Simulation summary

According to ωB97X-D3(BJ), gaseous SnF2Cl2⁻ (doublet, anion of: dichlorodifluorotin) has a center-to-ligand Sn-F separation of 1.950 Å, a center-to-ligand Sn-Cl separation of 2.490 Å, a θ_Cl-Sn-Cl of 156 °, a ∠Cl–Sn–F of 98 ° and a θ_F-Sn-F of 98 °.
At the r²SCAN+rVV10//rev-vdW-DF2 level, c-[C(CH2CH3)(O)CHCHCHCH]* → CH3CH2C(O)CHCHCHCH* on Ni(111) (remark: not checked against measurements) shows a reaction energy for separately adsorbed reactants and products of -0.34 eV.